First-principles data

Q: What does LDA give for LaPt4Al3 (space group #166)?
A: The formation energy per atom is -1.1 eV per atom.

Task: estimate the PBEsol result for Ti2MnVPt4 (space group #65) (remark: doubtful).
Answer: formation energy per atom -0.7 eV per atom

Task: estimate the BEEF-vdW result for MgCd2Sn (space group #123) (fixed MgAg2Sn cell).
Answer: lowest optical phonon frequency at Γ (imaginary shown as negative) 73.67 cm^-1

Task: estimate the PBEsol result for SrCa3S4 (space group #123) (-0.75% [110] uniaxial strain).
Answer: calculated band-gap energy 2.2 eV